Computed values

Task: estimate the r2SCAN on HSE06 geometries result for Mo on Ga's site in wurtzite GaN (space group P63mc) (charge +2, spin 1/2, about Cs symmetry, nucleus: Mo with 4 N at 1.90 to 1.93 Å, part of the defect and with the most spin) (remark: not checked against measurements).
Answer: quadrupole coupling constant e²qQ/h of ⁹⁵Mo -5.67 MHz